Formula & Space group & Case & Theory & Remark & Result \\
\hline
La$_{2}$Si$_{2}$O$_{7}$ & No. 12 & - & vdW-DF3-opt2 & - & electron effective mass 0.66 mₑ \\
CoFeCrGe & No. 216 & - & PBEsol & doubtful & min. optical phonon freq. at Γ (imag. as negative) 199.8 1/cm \\
InNbTi$_{2}$ & No. 123 & - & SOGGA11 & - & atomic volume 19.1 Å³/atom \\
InAsO$_{4}$ & No. 65 & - & r²SCAN & - & atomic volume 11.0 Å³/atom \\
Zn$_{2}$SeTe & No. 156 & - & LDA & - & hole eff. mass (directional harmonic avg.) 0.178 mₑ \\
Cs2NaCdF6 & Fm-3m & - & SevenNet-0 (machine-learned potential) & without LO-TO splitting & highest Γ-point phonon frequency 344 1/cm \\
In$_{4}$SbP$_{3}$ & No. 221 & in the unit cell of In$_{4}$SbAs$_{3}$ & HSE06 & - & calculated energy gap 0.00 eV \\
GaNi$_{6}$As & No. 123 & - & PBEsol & doubtful & electron-phonon resistivity at 300 K 42.2 μΩ·cm \\
AgRbCsCl$_{7}$ & No. 119 & - & r²SCAN & doubtful & hole eff. mass (directional harmonic avg.) 0.991 mₑ \\
MgCuO2 & Cmme & - & PBEsol & without LO-TO splitting & highest Γ-point phonon frequency 532 1/cm \\
Pd$_{2}$ZrP$_{2}$ & No. 164 & - & r²SCAN & - & DOS near E$_{F}$ (about ±0.2 eV) 0.621 states/eV per atom; ħω_p (directional average) 5.766 eV; Drude plasma frequency for light polarized in the basal plane 5.541 eV; Drude plasma frequency for light polarized along c 6.192 eV; ρ × λ (directional average) 9.081 10⁻¹⁶ Ω m²; basal-plane ρλ 9.746 10⁻¹⁶ Ω m² \\
Ce2Co2Si5Ge & Amm2 & - & PBEsol & - & ΔE$_{f}$ -0.75 eV atom⁻¹ \\